AuGa, (001) slab, about 9 Å thick / rev-vdW-DF2 / vacuum work function: 4.46 eV
FeSb in P63/mmc, (10-10) surface, 6.8 Å film / GGA-PBEsol / average distance from each atom to its closest neighbor: 2.491 Å / vertical distance between the film's topmost and bottommost nuclei: 5.601 Å / shortest nearest-neighbor distance: 2.412 Å
TaS2 in R-3m / MS2 / DOS within ~0.2 eV of EF: 0.458 states/eV per atom / mean carrier speed at the Fermi energy: 5.626 10⁵ m/s
TbAl4 in Imma, neutral Al vacancy (6-fold site), 30-atom cell, Al-rich / GGA-PBEsol / formation energy: 1.60 eV
InAlNSb in R3m / PET-OMAD-S (machine-learned potential) / elastic stiffness constant C44: 24.22 GPa / νH: 0.349 / longitudinal sound velocity vl (polycrystalline): 4.348 km/s / polycrystalline shear wave velocity: 2.092 km/s / Debye temperature ΘD from the average sound velocity: 252.4 K
TiMoN in C2/c, #15, C-on-N substitution, 1 in 10 / r2SCAN meta-GGA / DOS within ~0.4 eV of EF: 0.556 states/eV per atom
Ti4VCN4 in Immm / GGA-PBE / DOS within ~0.2 eV of EF: 0.460 states/eV per atom
rutile (TiO2), neutral F interstitial, 24-atom cell / GGA-PBEsol / maximum atomic displacement in the host lattice: 1.690 Å
SnSiSTe3, atomically thin sheet / HSE03 (remark: doubtful: this k-mesh is coarse for a metal) / vacuum work function: 4.94 eV
La2FeAlO6 in R-3, #148, neutral Al vacancy, 40-atom cell / PBE+U / total magnetic moment per cell: 17 Bohr magnetons / max. atomic spin moment ms: 4.264 Bohr magnetons
TiHf3NbC5 in Cm, #8, neutral C vacancy (site 4 of 5), 30-atom cell, from the pure elements / PET-OMat-S (machine-learned potential) / formation energy: 1.03 eV
TiVSi4 in P21/m / GGA-PBEsol / DOS within ~0.4 eV of EF: 0.486 states/eV per atom